{"formula": "lithium oxide chloride (Li3OCl)", "sg": "Pm-3m", "case": "v_Cl^0 center, 40-atom host supercell, chemical potentials taken from the elemental phases", "xc": "MACE-MPA-0 (machine-learned potential)", "ΔEf [eV]": 3.71}
{"formula": "Hf5NbC6", "sg": "P-3m1", "case": "neutral C vacancy (site 1 of 3), 48-atom cell, from the pure elements", "xc": "r²SCAN", "ΔEf [eV]": 1.93}
{"formula": "C15 Co2Nb", "sg": "Fd-3m", "case": "Co_Nb^0 center, niobium-rich, 24 atoms/cell", "xc": "PET-OMat-S (machine-learned potential)", "ΔEf [eV]": 0.83}
{"formula": "ZnMgSi2O6", "sg": "R3", "case": "Zn_Mg^0 center, 40-atom host supercell, chemical potentials taken from the elemental phases", "xc": "MACE-MPA-0 (machine-learned potential)", "ΔEf [eV]": 3.05}
{"formula": "In2Mn2O7", "sg": "Fd-3m", "case": "neutral Mn interstitial, 44-atom cell, from the pure elements", "xc": "revTPSS", "remark": "doubtful: it includes the strain energy of another functional's geometry", "ΔEf [eV]": 2.08}
{"formula": "beta-magnesium diphosphate", "sg": "C2/m", "case": "v_Mg^0 center, 33-atom host supercell, chemical potentials taken from the elemental phases", "xc": "PW91", "remark": "doubtful: it includes the strain energy of another functional's geometry", "ΔEf [eV]": 9.15}
{"formula": "RuReB4", "sg": "P-6m2", "case": "v_B^0 center (site 2 of 2), 24-atom host supercell, chemical potentials taken from the elemental phases", "xc": "GGA-PBEsol", "ΔEf [eV]": 2.67}
{"formula": "GeSb2SeTe3", "case": "neutral Ge-on-Se antisite in a sheet, 28-atom cell, from the pure elements", "xc": "DFT-LDA", "remark": "doubtful: it includes the strain energy of another functional's geometry", "ΔEf [eV]": 1.50}
{"formula": "face-centered cubic copper", "case": "v_Cu^0 center, 27-atom host supercell, chemical potentials taken from the elemental phases", "experimental value": "Cu (Fm-3m): vacancy formation energy = 1.18 eV (single crystal, effective enthalpy, mono- and divacancies not separated, preliminary, differential thermal expansion)", "xc": "EAM (force field)", "ΔEf [eV]": 1.30}
{"formula": "Ga3InSe4", "sg": "P3m1", "case": "v_Se^0 center (site 2 of 4), 32-atom host supercell, chemical potentials taken from the elemental phases", "xc": "MACE-MPA-0+D3(BJ) (machine-learned potential)", "ΔEf [eV]": 3.00}
{"formula": "dilanthanum tricarbide (La2C3)", "sg": "I-43d", "case": "v_C^0 center, lanthanum-rich, 40 atoms/cell", "xc": "PBE+D3(BJ)", "remark": "doubtful: it includes the strain energy of another functional's geometry", "ΔEf [eV]": 0.75}
{"formula": "ZnMg3S4", "sg": "Pm-3m", "case": "Zn_i^0 center, 32-atom host supercell, chemical potentials taken from the elemental phases", "xc": "GGA-PBEsol", "remark": "doubtful: it includes the strain energy of another functional's geometry", "ΔEf [eV]": 1.52}
{"formula": "MoTaS2Se2", "sg": "P-6m2", "case": "v_S^0 center, 24-atom host supercell, chemical potentials taken from the elemental phases", "xc": "GGA-PBE", "remark": "doubtful: it includes the strain energy of another functional's geometry", "ΔEf [eV]": 2.70}
{"formula": "Sn3Ge3Si4", "sg": "Cm", "case": "v_Sn^0 center (next to 4 Ge), 30-atom host supercell, chemical potentials taken from the elemental phases", "xc": "rev-vdW-DF2", "remark": "doubtful: it includes the strain energy of another functional's geometry", "ΔEf [eV]": 0.46}
{"formula": "muriate of potash (KCl)", "sg": "Immm", "case": "v_Cl^0 center, -1% biaxial (110) strain, 32-atom supercell, Cl-rich conditions", "xc": "SevenNet-0 (machine-learned potential)", "ΔEf [eV]": 2.69}
{"formula": "Al2RuCo", "sg": "Fm-3m", "case": "Al_Co^0 center, 32-atom host supercell, chemical potentials taken from the elemental phases", "xc": "GGA-PBEsol", "ΔEf [eV]": 0.69}